First-principles data

CF2C(O)OH⁺ + F + 2e⁻ channel in electron ionization of gaseous CF3COOH, parent molecule: trifluoroacetic acid by PBE0-D3(BJ)//ωB97X-D3(BJ) -> 0 K thermochemical limit for the reaction 13.84 eV
Pb2ZrTiO6 (R3m, #160), fluorine substitutional on oxygen, at the 9b lattice site, whose 1 titanium and 1 zirconium neighbours lie at a mean distance of 2.05 Å, chemical potentials fixed at their elemental values by rev-vdW-DF2 with HSE06 band edges (remark: not converged with the cell's size; not checked against measurements) -> defect formation energy E^f for a mid-gap Fermi level -1.15 eV, equilibrium charge state for a mid-gap Fermi level 1 e
Mo(110), with half a layer of O in threefold hollows (2×1), surface Mo atom (bonded to O and 10 Mo, and to Cl of the adsorbate; 1.1 Å below the adsorbate-free surface's top heavy atom; one of 4 alike) beside reacted HfCl4 (split into Cl3Hf (on Mo and O) and Cl (on Mo)), coverage 0.89 per nm² by PBEsol ΔSCF on r2SCAN+rVV10 geometries (remark: its lab check passed, but had no case like this; other products may be lower) -> E_B(Mo 3d5/2) (E_F = 0, calibrated to one experimental line) 227.96 eV, Mo 3d5/2 binding energy shift relative to the substrate peak 0.07 eV
IrAl (Pm-3m) by PBEsol + non-self-consistent spin-orbit coupling on rescaled r2SCAN geometries (remark: not checked against measurements) -> bulk ballistic G/A along [111] (T = 300 K) 0.311 ×10¹⁵ S/m²